Simulation summary

glassy Bi–Pb–O (25.3 at.% Bi, 18.3 at.% Pb and 56.3 at.% O) / r2SCAN+rVV10 (remark: a learned potential made the glass) / harmonic heat capacity (100 K) 0.129 J/(g K) / harmonic heat capacity (150 K) 0.164 J/(g K) / harmonic heat capacity (200 K) 0.188 J/(g K) / harmonic heat capacity (250 K) 0.204 J/(g K) / harmonic heat capacity (300 K) 0.215 J/(g K) / harmonic heat capacity (400 K) 0.228 J/(g K)
amorphous Al93Si7 oxide / r2SCAN+rVV10 (remark: a learned potential made the glass) / harmonic heat capacity (100 K) 0.213 J/(g K) / harmonic heat capacity (150 K) 0.387 J/(g K) / harmonic heat capacity (200 K) 0.544 J/(g K) / harmonic heat capacity (250 K) 0.675 J/(g K) / harmonic heat capacity (300 K) 0.779 J/(g K) / harmonic heat capacity (400 K) 0.923 J/(g K)